Calculated properties

formula; space group; system; functional; remark; result
V6TaMo; P4/mmm; -; r2SCAN; -; density of states within about 0.2 eV of the Fermi energy 1.563 states/eV per atom
BaFeRhP2; I-4m2; under uniaxial strain of +1% in the [001] direction, other dimensions fixed; PBEsol; without LO-TO splitting; highest phonon wavenumber at q = 0 (without LO–TO splitting) 402 cm-1
W3RuN4; P-3m1; -; PBEsol; -; volume per atom 9.9 A^3/atom
TaW2Ti; Pm; -; r2SCAN; -; "electron-phonon coupling constant λ 0.535; electron mean free path at 300 K 5.133 nm"
LuSnSbTe4; R3m; -; rVV10; -; volume per atom 33.7 A^3/atom
GdScO2; R-3m; at 4 GPa; r²SCAN50; -; largest local magnetic moment (spin contribution) 6.854 Bohr magnetons
TaAlAg4; F-43m; -; MACE-MPA-0 (machine-learned potential); without LO-TO splitting; highest phonon wavenumber at q = 0 (without LO–TO splitting) 283 cm-1
CaNiMnGe2; I-4m2; -; PET-OMat-S (machine-learned potential); -; K_0 67 GPa
wurtzite ZnO; -; (10-10) in-plane biaxial strain of +1.2%; r2SCAN; -; lowest zone-center optical phonon frequency (negative if imaginary) 91.31 cm-1
ZnAl2GeN4; I-42m; -; AFQMC; -; atomisation energy per atom 4.977 eV/atom
Ga4NSb3; Pmm2; -; HSE06; -; theoretical electronic band gap 0.00 eV
HfSc5Ru4Ga2; I4/mmm; -; r²SCAN+D3(BJ); -; volume per atom 16.9 A^3/atom